{"formula": "reaction W((CH3)3CN)2* + O* → W(CH3C(CH2)(CH3)N)((CH3)3CN)* + OH* on W(110)", "xc": "rev-vdW-DF2", "C-H separation at the saddle point for the dissociating bond [Å]": 1.50, "H-O separation at the saddle point for the nascent bond [Å]": 1.19, "ν‡ (magnitude of the imaginary frequency, fixed slab) [cm^-1]": 1158, "net QTAIM charge on the adsorbate in the transition state [e]": -2.60, "ΔZPE‡ (forward) [eV]": -0.16}
{"formula": "Ge–O scission in GeH₃-OH by H₃PO₄(aq)", "case": "explicit solvation by 3 further H2O, 1 mol dm⁻³ etchant, by an associative mechanism", "xc": "LC-ωPBE-D3(BJ)/SMD//B3LYP-D4", "remark": "this method missed its lab check", "free energy of the pre-reaction complex with respect to the isolated reactants at 25 °C [kJ mol⁻¹]": 15.6, "Gibbs energy change at 25 °C on going from the separated reactants to transition state 1 (Ge-O formation accompanied by 2 H transfers) [kJ mol⁻¹]": 53.2, "free energy ΔG of the reaction intermediate referenced to infinitely separated reactants (adduct, 25 °C) [kJ mol⁻¹]": 53.5, "Gibbs energy of the Ge–O cleavage/H-transfer transition state TS2 at 25 °C relative to the reactants at infinite separation [kJ mol⁻¹]": 51.8}
{"formula": "the gas-phase dissociative electron attachment e⁻ + InFI2 → InFI⁻ + I", "xc": "CCSD(T)//ωB97X-D3(BJ)", "remark": "not checked against measurements", "Eth (thermochemical, 0 K) [eV]": -0.73}
{"formula": "fluorinated (110) surface of rutile SnO₂ bearing 9.3 F atoms per nm²", "case": "top Sn atom (originally bonded to 5 O and 1 F) carrying 3 hfac (the surface has 3 F fewer), simulation cell with a 1.29 nm² cross-section parallel to the surface", "xc": "r²SCAN+rVV10", "remark": "a state may be metastable; crowded by its periodic images; sensitive to the slab's thickness", "Bader charge on Sn [e]": 2.70, "summed ligand Bader charge [e]": -1.97, "outward displacement of the Sn atom [Å]": 3.13, "shortest Sn–surface bond length [Å]": 2.05, "remaining surface coordination of the Sn atom, ligands excluded": 2}
{"formula": "hydroxylated β-Ga₂O₃(010) (5.8 terminal OH/nm², 5.8 bridging OH/nm²)", "case": "C atom (in C9H24HfN3; bonded to 2 H, N and C; one of 3 alike) of the adsorbed product of the step O-H* + Hf(NEtMe)4 → O-Hf(NEtMe)3* + HNEtMe, coverage 0.73 × 10¹⁴ cm⁻²", "xc": "r²SCAN ΔSCF on r²SCAN+rVV10 geometries", "remark": "its lab check passed, but had no case like this; the product may have lower forms", "EB(C 1s) (adsorbate-free surface E_vac = 0, calibrated to one experimental line) [eV]": 289.84}
{"formula": "carbon-doped oxide (SiCOH) with two CH3 for every three Si (amorphous Si₂₇C₁₈O₄₅H₅₄ model)", "case": "one CO2 molecule, at the limiting aperture of a single model cell, centered 1.68 Å from the closest atom of the undeformed glass, with a nearest contact of 2.33 Å from diffusant O to network H", "xc": "r²SCAN on r²SCAN+rVV10 geometries", "remark": "not checked against measurements; the glass is a bond-switching model", "permeation barrier (highest point on the lowest-barrier path through the glass, relative to the free gas) [eV]": 0.32, "diffusion barrier (highest point on the lowest-barrier path through the glass, relative to the lowest-energy site) [eV]": 0.46}
{"formula": "β-phase Si₃N₄(0001) with surface group densities of 6.0 nm⁻² (NH₂) and 6.0 nm⁻² (NH)", "case": "reaction N-H* + N-Hf(NH2)3* → (N)2Hf(NH2)2* + NH3 (condensation; following N-H* + HfCl4 → N-HfCl3* + HCl and then N-HfCl3* + NH3 → N-HfCl2(NH2)* + HCl and then N-HfCl2(NH2)* + NH3 → N-HfCl(NH2)2* + HCl and then N-HfCl(NH2)2* + NH3 → N-Hf(NH2)3* + HCl; the grafted Hf is bonded to one N and two NH2 of the surface), cell cross-section 1.50 nm² parallel to the surface", "xc": "r²SCAN+rVV10", "ΔZPE‡ [eV]": -0.13, "ΔE_ZPE of the reaction, with the products at infinite separation [eV]": -0.10}
{"formula": "hydroxylated anatase TiO2(001), with 4.7 terminal OH per nm²", "case": "C atom (in C2H5Zn; bonded to 3 H and C) of the adsorbed product of the step O-H* + ZnEt2 → O-ZnEt* + C2H6, coverage 0.78 per nm²", "xc": "PBEsol ΔSCF on r²SCAN+rVV10 geometries", "remark": "its lab check passed, but had no case like this; the real surface's full reconstruction is left out; the product may have lower forms", "EB(C 1s) (adsorbate-free surface E_vac = 0, calibrated to one experimental line) [eV]": 289.64}
{"formula": "H-covered diamond(111)", "case": "neutral Sn atom on C's site, 0.88 nm² cell", "xc": "r²SCAN+rVV10", "remark": "includes a rearrangement of the surface", "change in the cell's outward dipole (with Sn in the top atomic layer, from the slab with Sn in the eighth atomic layer) [e Å]": 0.06, "change in the cell's outward dipole (with Sn in the second atomic layer, from the slab with Sn in the eighth atomic layer) [e Å]": 0.10, "change in the cell's outward dipole (with Sn in the third atomic layer, from the slab with Sn in the eighth atomic layer) [e Å]": 0.01, "change in the cell's outward dipole (with Sn in the fourth atomic layer, from the slab with Sn in the eighth atomic layer) [e Å]": -0.03}
{"formula": "O₂ interstitial in amorphous In-Ga oxide with a cation ratio of In:Ga = 2:1", "xc": "r2SCAN meta-GGA", "remark": "a learned potential made the glass; not checked against measurements, and a related check on crystals missed", "standard deviation over sites beside voids of the effective correlation energy U [eV]": 0.49}
{"formula": "zincblende GaP", "case": "Sn_P defect, q = -1", "xc": "r2SCAN meta-GGA", "interatomic separation r(Sn-Ga) for the 4 Ga atoms closest to Sn [Å]": 2.50, "Sn–Ga bond-stretching force constant (4 nearest Ga neighbours) [eV/Å²]": 8.7}
{"formula": "wurtzite GaN with Zn on 25% of the cation sites and Nb on 12.5% of the cation sites", "case": "stress-free, one quasi-random Ga30Zn12Nb6N48 cell", "xc": "r²SCAN+rVV10", "cell volume per cation [Å^3]": 23.61, "c/a ratio": 1.614, "mean wurtzite internal parameter u": 0.3785}
{"formula": "diffusion of the Ti self-interstitial along the (101) twin boundary in C54 TiSi2", "case": "conventional cell with a the shortest and c the longest edge", "xc": "DFT (PBEsol)", "remark": "not checked against measurements; may depend on the cell's width", "migration barrier along [1̄01] [eV]": 1.01}
{"formula": "6-atom platinum nucleus on clean WC(0001) (W-terminated)", "case": "lowest-energy structure lying parallel to the surface", "xc": "r²SCAN+rVV10", "min. d(Pt–Pt), intracluster [Å]": 2.81, "shortest distance to a surface W atom [Å]": 2.54, "net Bader charge of the cluster [e]": -3.94, "Σm_Hirshfeld over the cluster atoms (spin only) [μ_B]": 0.0, "adhesion energy from a single-point free-cluster reference at the supported geometry (positive if bound) [eV]": 25.29}
{"formula": "CsCl-type ZnLa", "xc": "RPBE + Boltzmann transport with electron-phonon scattering", "remark": "the same calculation in r2SCAN missed its lab check; the lattice has imaginary phonons at 295 K in one or more functionals", "phonon-limited electrical resistivity at 295 K [uOhm cm]": 41.2, "electron mean free path λ at 295 K, from the ρλ product and the phonon-limited resistivity [nm]": 2.99}
{"formula": "an isolated pair of neutral Tc and W atoms", "case": "lowest electronic state found, the interaction energy over the bare nuclei's repulsion", "xc": "scalar-relativistic r²SCAN", "remark": "not checked against measurements", "Coulomb screening function at an internuclear distance of 0.8 Å": 0.0109, "Coulomb screening function at an internuclear distance of 0.9 Å": 0.00720, "Coulomb screening function at an internuclear distance of 1 Å": 0.00471}
{"formula": "a-InGaO (In:Ga = 1:1)", "case": "O atom (bonded to 1 In and 3 Ga; 3.99 Å from the defect) at interstitial H (charge +1; as a hydroxyl; nearest metals Ga at 2.4 Å, In at 2.7 Å, Ga at 2.8 Å, In at 2.9 Å and In at 3.1 Å)", "xc": "LAK on r²SCAN geometries", "remark": "such values missed their lab check; a learned potential made the glass; includes a lasting rearrangement of the glass", "¹⁷O quadrupole coupling C_Q (eQV_zz/h) [MHz]": -3.25}
{"formula": "the gas-phase dissociative ionization e⁻ + NiOI → NiI⁺ + O + 2 e⁻", "xc": "B2GP-PLYP-D3(BJ)//ωB97X-D3(BJ)", "remark": "not checked against measurements; a ground state's spin is unsure; an electronic state is unsure", "Eth (thermochemical, 0 K) [eV]": 11.61}
{"formula": "PSG with a 1:8 P:Si atomic ratio (modeled as Si₃₂P₄O₇₄)", "case": "reaction P=O + H2O → P(OH)-OH of one molecule with one P=O bond, one site chosen for a low-lying TS, bond length 1.45 Å, attacked P neighbors: 4 O, double-bond O neighbors: 1 P", "xc": "r²SCAN+rVV10", "remark": "not checked against measurements; the glass is a bond-switching model", "reactant complex energy with respect to the isolated molecule and the empty glass [eV]": -0.58}
{"formula": "wurtzite-type AlN with gadolinium substituted on 8.33% of the cation sites", "case": "(0001) film, biaxial strain ε = -1%, one quasi-random cation arrangement in an Al₄₄Gd₄N₄₈ cell", "xc": "DFT-LDA", "remark": "not checked against measurements", "lattice parameter a [Å]": 3.120, "c-axis length [Å]": 5.036}
{"formula": "sinoite (Si₂ON₂)", "case": "substitutional vanadium on the silicon site", "xc": "r2SCAN meta-GGA", "dNN(V–O) at q = 0 [Å]": 1.77, "distance of the V atom from the lattice site, charge 0 [Å]": 0.10, "dNN(V–O) at q = -1 [Å]": 1.83, "distance of the V atom from the lattice site, charge -1 [Å]": 0.18, "dNN(V–O) at q = -2 [Å]": 1.89, "distance of the V atom from the lattice site, charge -2 [Å]": 0.36}
{"formula": "reaction N₂H₄* + Cl* → NH₂NH* + HCl* on the Mo(111) surface", "xc": "harmonic transition-state theory on optB88-vdW//rev-vdW-DF2", "remark": "the same calculation in rev-vdW-DF2 missed its lab check on barriers; freeing the products takes more than this barrier; a reactant or product has no intact minimum", "log₁₀(k1/s⁻¹), forward step, per site with θ = 1 for each adsorbed reactant, T = 200 °C": 0.4, "log₁₀(k1/s⁻¹), forward step, per site with θ = 1 for each adsorbed reactant, T = 300 °C": 2.6, "log₁₀(k1/s⁻¹), forward step, per site with θ = 1 for each adsorbed reactant, T = 400 °C": 4.3}
{"formula": "clean (0001) surface of ruthenium", "case": "reaction HfCl4 → HfCl3* + Cl* at a full inhibitor layer of butanal (bound by butanal → C4H7O* + ½ H2; 3.8 per nm²), less one molecule per cell,, cell footprint 1.57 nm²", "xc": "r²SCAN+rVV10", "remark": "not checked against measurements; from a constrained structure, not a true saddle; the inhibitors move aside, over an unknown barrier", "energy of the transition state with respect to the separated reactants [eV]": -2.37, "activation barrier from the adsorbed state [eV]": 0.21, "ΔETS, inhibited minus uninhibited surface, each at its best site [eV]": 0.44}
{"formula": "the gas-phase reaction MoF6 + Si(CH3)(OSiH3)3 → Mo(CH3)F5 + SiF(OSiH3)3", "case": "second reactant: a molecular model of a methyl; surface modeled: a low-k organosilicate", "xc": "r²SCAN-D4//ωB97X-D3(BJ)", "remark": "not checked against measurements", "ΔH of reaction at 298 K [kJ mol⁻¹]": -5.2}